{"compound": "bare rutile TiO2(110)", "system": "recoil ejection of Ti from the surface, kick along the outward normal to the Ti atom, which has 5 Ti-O bonds to the surface and lies 1.44 Å below the highest atom, 1.15 nm² cell at 0 K", "method": "r2SCAN meta-GGA", "mean titanium-oxygen bond length to the surface before the kick [Å]": 1.91, "net Bader charge of the kicked titanium atom prior to recoil [e]": 2.24, "mean Bader charge ⟨q_O⟩ of its bonding partners before the recoil [e]": -1.16}